Computed values

Task: estimate the ωB97M-V/SMD//B3LYP-D4 result for the aqueous-phase hydrolysis of the Si-O linkage by water in the Si(OH)3-OSiH3 cluster representing SiO2 (1 further explicit water, in pure water, associative path) (remark: this method missed its lab check).
Answer: Gibbs energy of activation at 25 °C taken as the largest increase from the reactants or any preceding minimum 112.5 kJ mol⁻¹ and log10 of the Eyring rate constant per bond (s⁻¹) in pure water at 25 °C -6.9

Task: estimate the ωB97M-V/SMD//B3LYP-D4 result for the reaction GeH2(GeH3)-GeH3 + OH⁻ (Ge-Ge cleavage, aqueous, Ge cluster model) (3 further explicit waters, etchant at 1 mol/L, direct path with no adduct) (remark: this method missed its lab check; ωB97M-V's barriers for Ge and SiGe are far above those from measured etch rates).
Answer: Gibbs energy of activation at 25 °C taken as the largest increase from the reactants or any preceding minimum 110.6 kJ mol⁻¹, log10 of the reaction rate per bond in 1/s from the Eyring equation at 25 °C with 1 M etchant -6.6 and log10 of the bimolecular Eyring rate constant per bond (L mol⁻¹ s⁻¹, 25 °C, dilute limit) -6.6

Task: estimate the ωB97M-V/C-PCM//B3LYP-D4 result for Si-C cleavage by HF(aq) in Si(CH2SiH3)(OH)2-CH2SiH3 (cluster model for SiC or SiCO) (3 further explicit waters, etchant at 1 mol/L, an alternative to the lowest path found, direct path with no adduct) (remark: this method missed its lab check; rough, as a constrained structure stands in for a saddle).
Answer: Gibbs energy of activation at 25 °C taken as the largest increase from the reactants or any preceding minimum 173.3 kJ mol⁻¹

Q: What does LC-ωPBE-D3(BJ)/SMD//B3LYP-D4 give for F⁻-mediated splitting of Ge(GeH3)(SiH3)(OH)-SiH3 (SiGe model cluster) at its Ge–Si bond under aqueous conditions (3 further explicit waters, etchant at 1 mol/L, direct path with no adduct) (remark: this method missed its lab check; rough, as its top isn't a saddle; ωB97M-V's barriers for Ge and SiGe are far above those from measured etch rates)?
A: The Gibbs energy of activation at 25 °C taken as the largest increase from the reactants or any preceding minimum is 162.1 kJ mol⁻¹ and the log10 of the reaction rate per bond in 1/s from the Eyring equation at 25 °C with 1 M etchant is -15.6.

Q: What does ωB97M-V/SMD//B3LYP-D4 give for the aqueous cleavage of the B-N bond of B(OH)2-NHSiH3 (a cluster model of SiBN) by HF2⁻ (3 further explicit waters, etchant at 1 mol/L, an alternative to the lowest path found, associative path) (remark: this method missed its lab check)?
A: The Gibbs energy of activation at 25 °C taken as the largest increase from the reactants or any preceding minimum is 84.6 kJ mol⁻¹.

Q: What does ωB97M-V/C-PCM//B3LYP-D4 give for the aqueous-phase hydrolysis of the Si-Ge linkage by water in the SiH2(OH)-Ge(SiH3)3 cluster representing SiGe (3 further explicit waters, in pure water, associative path) (remark: this method missed its lab check; ωB97M-V's barriers for Ge and SiGe are far above those from measured etch rates)?
A: The Gibbs energy of activation at 25 °C taken as the largest increase from the reactants or any preceding minimum is 61.1 kJ mol⁻¹ and the log10 of the Eyring rate constant per bond (s⁻¹) in pure water at 25 °C is 2.1.

Q: What does DLPNO-CCSD(T)/CBS//B3LYP-D4 plus ωB97M-V/SMD solvation give for the aqueous cleavage of the Si-Si bond of Si(OH)3-SiH2BH3⁻ (a cluster model of boron-doped silicon) by F⁻ (3 further explicit waters, etchant at 1 mol/L, associative path) (remark: this method missed its lab check; continuum solvation is poor at so high a charge)?
A: The Gibbs energy of activation at 25 °C taken as the largest increase from the reactants or any preceding minimum is 117.1 kJ mol⁻¹ and the log10 of the reaction rate per bond in 1/s from the Eyring equation at 25 °C with 1 M etchant is -7.7.

Task: estimate the PBE0-D3(BJ)/SMD//B3LYP-D4 result for the aqueous cleavage of the In-O bond of In(OH)2(H2O)-OIn(OH)2(H2O) (a cluster model of In2O3) by HF2⁻ with NH4⁺ (3 further explicit waters, etchant at 1 mol/L, its parts already together, an alternative to the lowest path found, a path on which the metal first binds the new group) (remark: this method missed its lab check; the metal has fewer neighbors than in many solids, so may react far more easily than its film; the metal may hold too few waters; ωB97M-V's barriers on metals are below measured ones; forms with a further bridge, which can be much lower, were left out).
Answer: Gibbs energy of activation at 25 °C taken as the largest increase from the reactants or any preceding minimum 40.4 kJ mol⁻¹

Task: estimate the ωB97M-V/C-PCM//B3LYP-D4 result for the aqueous cleavage of the Ga-N bond of [Ga(OH)3-NH2]⁻ (a cluster model of GaN in an alkali) by F⁻ (3 further explicit waters, etchant at 1 mol/L, a path on which the metal first binds the new group) (remark: this method missed its lab check; continuum solvation is poor at so high a charge; the metal has fewer neighbors than in many solids, so may react far more easily than its film; the metal may hold too few waters; ωB97M-V's barriers on metals are below measured ones).
Answer: Gibbs energy of activation at 25 °C taken as the largest increase from the reactants or any preceding minimum 50.1 kJ mol⁻¹ and log10 of the reaction rate per bond in 1/s from the Eyring equation at 25 °C with 1 M etchant 4.0

Task: estimate the LC-ωPBE-D3(BJ)/SMD//B3LYP-D4 result for the aqueous cleavage of the Si-H bond of SiHF2-H by OH⁻ (3 further explicit waters, etchant at 1 mol/L, associative path) (remark: this method missed its lab check; another path, with a much lower barrier, may be taken instead).
Answer: Gibbs energy of activation at 25 °C taken as the largest increase from the reactants or any preceding minimum 84.5 kJ mol⁻¹ and log10 of the reaction rate per bond in 1/s from the Eyring equation at 25 °C with 1 M etchant -2.0

Q: What does ωB97M-V/C-PCM//B3LYP-D4 give for the aqueous reaction of HF with Si(NHSiH3)2F–NHSiH3 (a molecular model of silicon nitride) to cleave the Si–N linkage (3 further explicit waters, etchant at 1 mol/L, associative path) (remark: this method missed its lab check; ωB97M-V's Si-N barriers are far below those from measured etch rates)?
A: The Gibbs energy of activation at 25 °C taken as the largest increase from the reactants or any preceding minimum is 56.0 kJ mol⁻¹ and the log10 of the reaction rate per bond in 1/s from the Eyring equation at 25 °C with 1 M etchant is 3.0.

Task: estimate the LC-ωPBE-D3(BJ)/SMD//B3LYP-D4 result for the aqueous cleavage of the Ge-Si bond of GeH(OH)2-SiH3 (a cluster model of SiGe) by F⁻ (3 further explicit waters, etchant at 1 mol/L, associative path) (remark: this method missed its lab check; ωB97M-V's barriers for Ge and SiGe are far above those from measured etch rates).
Answer: Gibbs energy of activation at 25 °C taken as the largest increase from the reactants or any preceding minimum 149.5 kJ mol⁻¹ and log10 of the reaction rate per bond in 1/s from the Eyring equation at 25 °C with 1 M etchant -13.4

Task: estimate the ωB97M-V/C-PCM//B3LYP-D4 result for the aqueous cleavage of the Si-O bond of Si(OH)2-O in the ring Si(OH)2O(SiH2O)4 (a cluster model of SiO2) by water (helped by H3PO4) (3 further explicit waters, etchant at 1 mol/L, associative path) (remark: this method missed its lab check).
Answer: Gibbs energy of activation at 25 °C taken as the largest increase from the reactants or any preceding minimum 99.9 kJ mol⁻¹ and log10 of the reaction rate per bond in 1/s from the Eyring equation at 25 °C with 1 M etchant -4.7

Q: What does LC-ωPBE-D3(BJ)/SMD//B3LYP-D4 give for the aqueous cleavage of the Si-O bond of SiF3-OSiH3 (a cluster model of SiO2) by H2SO4 (3 further explicit waters, etchant at 1 mol/L, its parts already together, associative path) (remark: this method missed its lab check)?
A: The Gibbs energy of activation at 25 °C taken as the largest increase from the reactants or any preceding minimum is 69.8 kJ mol⁻¹ and the decadic logarithm of the Eyring–Polanyi rate per bond in s⁻¹ at 25 °C with the pre-formed etchant complex at 1 mol dm⁻³ is 0.6.

Task: estimate the ωB97M-V/C-PCM//B3LYP-D4 result for the aqueous cleavage of the Si-Ge bond of Si(GeH3)(OH)2-GeH3 (a cluster model of SiGe) by water (helped by H3PO4) (3 further explicit waters, etchant at 1 mol/L, associative path) (remark: this method missed its lab check; ωB97M-V's barriers for Ge and SiGe are far above those from measured etch rates).
Answer: Gibbs energy of activation at 25 °C taken as the largest increase from the reactants or any preceding minimum 81.9 kJ mol⁻¹ and log10 of the reaction rate per bond in 1/s from the Eyring equation at 25 °C with 1 M etchant -1.6

Task: estimate the ωB97M-V/SMD//B3LYP-D4 result for the Zr–N hydrolysis step in wet etching of surface-oxidized zirconium nitride by aqueous acid (H3O⁺ on the ZrF3-NHZr(OH)3 cluster) (3 further explicit waters, etchant at 1 mol/L, hydrolysis) (remark: this method missed its lab check; the metal has fewer neighbors than in many solids, so may react far more easily than its film; the metal may hold too few waters; ωB97M-V's barriers on metals are below measured ones; forms with a further bridge, which can be much lower, were left out).
Answer: Gibbs energy of activation at 25 °C taken as the largest increase from the reactants or any preceding minimum 52.1 kJ mol⁻¹ and log10 of the reaction rate per bond in 1/s from the Eyring equation at 25 °C with 1 M etchant 3.7

Q: What does ωB97M-V/SMD//B3LYP-D4 give for the aqueous cleavage of the Si-O bond of SiF3-OSiF3 (a cluster model of SiO2) by water (3 further explicit waters, in pure water, an alternative to the lowest path found, associative path) (remark: this method missed its lab check; rough, as a constrained structure stands in for a saddle)?
A: The Gibbs energy of activation at 25 °C taken as the largest increase from the reactants or any preceding minimum is 32.8 kJ mol⁻¹.

Q: What does LC-ωPBE-D3(BJ)/SMD//B3LYP-D4 give for the wet-etch reaction in which HF in water breaks the Si-Si bond of silicon modeled as a SiH2(OH)-SiH2SiH3 cluster (3 further explicit waters, etchant at 1 mol/L, associative path) (remark: this method missed its lab check)?
A: The Gibbs energy of activation at 25 °C taken as the largest increase from the reactants or any preceding minimum is 94.1 kJ mol⁻¹ and the log10 of the reaction rate per bond in 1/s from the Eyring equation at 25 °C with 1 M etchant is -3.7.

Q: What does ωB97M-V/C-PCM//B3LYP-D4 give for the aqueous cleavage of the Si-O bond of SiF3-OSi(NH2)3 (a cluster model of silicon oxynitride) by HF (3 further explicit waters, etchant at 1 mol/L, an alternative to the lowest path found, associative path) (remark: this method missed its lab check)?
A: The Gibbs energy of activation at 25 °C taken as the largest increase from the reactants or any preceding minimum is 39.1 kJ mol⁻¹.

Task: estimate the ωB97M-V/C-PCM//B3LYP-D4 result for the aqueous cleavage of the B-N bond of B(OH)2-NHBH2 (a cluster model of boron nitride) by water (helped by H3PO4) (3 further explicit waters, etchant at 1 mol/L, an alternative to the lowest path found, associative path) (remark: this method missed its lab check).
Answer: Gibbs energy of activation at 25 °C taken as the largest increase from the reactants or any preceding minimum 90.3 kJ mol⁻¹

Task: estimate the ωB97M-V/C-PCM//B3LYP-D4 result for the breaking of the Si-Ge bond in a cluster model of SiGe, SiH(SiH3)2-GeH3, on reaction with OH⁻ in the aqueous phase (3 further explicit waters, etchant at 1 mol/L, associative path) (remark: this method missed its lab check; ωB97M-V's barriers for Ge and SiGe are far above those from measured etch rates).
Answer: Gibbs energy of activation at 25 °C taken as the largest increase from the reactants or any preceding minimum 50.5 kJ mol⁻¹ and log10 of the reaction rate per bond in 1/s from the Eyring equation at 25 °C with 1 M etchant 4.0

Task: estimate the LC-ωPBE-D3(BJ)/SMD//B3LYP-D4 result for the aqueous cleavage of the Sc-N bond of Sc(OH)2(H2O)-NHSc(OH)2(H2O) (a cluster model of ScN) by H2O2 (keeping its O-O bond) (3 further explicit waters, etchant at 1 mol/L, an alternative to the lowest path found, a path on which the metal first binds the new group) (remark: this method missed its lab check; the metal has fewer neighbors than in many solids, so may react far more easily than its film; the metal may hold too few waters; ωB97M-V's barriers on metals are below measured ones; forms with a further bridge, which can be much lower, were left out).
Answer: Gibbs energy of activation at 25 °C taken as the largest increase from the reactants or any preceding minimum 60.5 kJ mol⁻¹

Q: What does DLPNO-CCSD(T)/CBS//B3LYP-D4 plus ωB97M-V/SMD solvation give for F⁻ attack on SiH3-Br in water with cleavage of the Si–Br bond (3 further explicit waters, etchant at 1 mol/L, associative path) (remark: this method missed its lab check; rough, as its top isn't a saddle)?
A: The Gibbs energy of activation at 25 °C taken as the largest increase from the reactants or any preceding minimum is 32.3 kJ mol⁻¹ and the log10 of the reaction rate per bond in 1/s from the Eyring equation at 25 °C with 1 M etchant is 7.1.

Q: What does ωB97M-V/SMD//B3LYP-D4 give for the breaking of the Si-O bond in a cluster model of SiO2, Si(OSiH3)2(OCH3)-OSiH3, on reaction with HF2⁻ in the aqueous phase (3 further explicit waters, etchant at 1 mol/L, associative path) (remark: this method missed its lab check)?
A: The Gibbs energy of activation at 25 °C taken as the largest increase from the reactants or any preceding minimum is 55.8 kJ mol⁻¹, the log10 of the reaction rate per bond in 1/s from the Eyring equation at 25 °C with 1 M etchant is 3.0 and the log10 of the bimolecular Eyring rate constant per bond (L mol⁻¹ s⁻¹, 25 °C, dilute limit) is 3.0.

Task: estimate the PBE0-D3(BJ)/SMD//B3LYP-D4 result for hydrolytic cleavage of the silicon–germanium bond of the SiGe model compound SiH2(GeH3)-GeH3 facilitated by aqueous NH3 (3 further explicit waters, etchant at 1 mol/L, direct path with no adduct) (remark: this method missed its lab check; ωB97M-V's barriers for Ge and SiGe are far above those from measured etch rates).
Answer: Gibbs energy of activation at 25 °C taken as the largest increase from the reactants or any preceding minimum 74.2 kJ mol⁻¹ and log10 of the reaction rate per bond in 1/s from the Eyring equation at 25 °C with 1 M etchant -0.2

Task: estimate the r2SCAN-D4/SMD//B3LYP-D4 result for the aqueous cleavage of the Si-N bond of Si(NH2)2F-NHSiH3 (a cluster model of silicon nitride) by F⁻ (4 further explicit waters, etchant at 1 mol/L, associative path) (remark: this method missed its lab check; probably overstates the barrier, as another protonated group would leave first; ωB97M-V's Si-N barriers are far below those from measured etch rates).
Answer: Gibbs energy of activation at 25 °C taken as the largest increase from the reactants or any preceding minimum 71.7 kJ mol⁻¹ and log10 of the reaction rate per bond in 1/s from the Eyring equation at 25 °C with 1 M etchant 0.2

Q: What does r2SCAN-D4/SMD//B3LYP-D4 give for HF/AcOH-induced Si–O scission in SiF3-OSi(OH)3 (a cluster mimicking SiO2) in aqueous medium (3 further explicit waters, etchant at 1 mol/L, its parts already together, associative path) (remark: this method missed its lab check)?
A: The Gibbs energy of activation at 25 °C taken as the largest increase from the reactants or any preceding minimum is 19.4 kJ mol⁻¹ and the decadic logarithm of the Eyring–Polanyi rate per bond in s⁻¹ at 25 °C with the pre-formed etchant complex at 1 mol dm⁻³ is 9.4.

Q: What does ωB97M-V/C-PCM//B3LYP-D4 give for the aqueous oxidation of the Si-Si bond of Si(OH)3-SiH3 (a cluster model of silicon) by H2O2 with H3O⁺ (3 further explicit waters, etchant at 1 mol/L, its parts already together, multistep oxidation) (remark: this method missed its lab check)?
A: The Gibbs energy of activation at 25 °C taken as the largest increase from the reactants or any preceding minimum is 91.5 kJ mol⁻¹ and the decadic logarithm of the Eyring–Polanyi rate per bond in s⁻¹ at 25 °C with the pre-formed etchant complex at 1 mol dm⁻³ is -3.2.

Q: What does ωB97M-V/C-PCM//B3LYP-D4 give for the wet-etch step in which HF in water breaks the Ga-Sb bond of the GaSb cluster model GaCl2(H2O)-SbH2 (3 further explicit waters, etchant at 1 mol/L, a path on which the metal first binds the new group) (remark: this method missed its lab check; the metal has fewer neighbors than in many solids, so may react far more easily than its film; the metal may hold too few waters; ωB97M-V's barriers on metals are below measured ones)?
A: The Gibbs energy of activation at 25 °C taken as the largest increase from the reactants or any preceding minimum is 90.9 kJ mol⁻¹ and the log10 of the reaction rate per bond in 1/s from the Eyring equation at 25 °C with 1 M etchant is -3.1.

Q: What does DLPNO-CCSD(T)/CBS//B3LYP-D4 plus ωB97M-V/SMD solvation give for the aqueous cleavage of the Si-N bond of Si(OH)3-NH2 (a cluster model of silicon nitride) by OH⁻ (4 further explicit waters, etchant at 1 mol/L, an alternative to the lowest path found, associative path) (remark: this method missed its lab check; ωB97M-V's Si-N barriers are far below those from measured etch rates)?
A: The Gibbs energy of activation at 25 °C taken as the largest increase from the reactants or any preceding minimum is 61.4 kJ mol⁻¹.

Task: estimate the ωB97M-V/SMD//B3LYP-D4 result for the aqueous cleavage of the Si-Si bond of Si(OSiH3)(SiH3)(OH)-SiH3 (a cluster model of silicon with oxygen) by HF (3 further explicit waters, etchant at 1 mol/L, associative path) (remark: this method missed its lab check).
Answer: Gibbs energy of activation at 25 °C taken as the largest increase from the reactants or any preceding minimum 72.7 kJ mol⁻¹, log10 of the reaction rate per bond in 1/s from the Eyring equation at 25 °C with 1 M etchant 0.1 and log10 of the bimolecular Eyring rate constant per bond (L mol⁻¹ s⁻¹, 25 °C, dilute limit) 0.1

Task: estimate the PBE0-D3(BJ)/SMD//B3LYP-D4 result for the aqueous cleavage of the Si-N bond of Si(NHSiH3)2F-NHSiH3 (a cluster model of silicon nitride) by water (helped by NH4⁺) (3 further explicit waters, etchant at 1 mol/L, associative path) (remark: this method missed its lab check; ωB97M-V's Si-N barriers are far below those from measured etch rates).
Answer: Gibbs energy of activation at 25 °C taken as the largest increase from the reactants or any preceding minimum 69.2 kJ mol⁻¹ and log10 of the reaction rate per bond in 1/s from the Eyring equation at 25 °C with 1 M etchant 0.7